DFT results

DFT-PBEsol gives the (11-20) surface plane of Ge1 Pt1 Zr1 (No. 186) (4.3 Å thick layer) a specific surface energy of 1.79 J/m².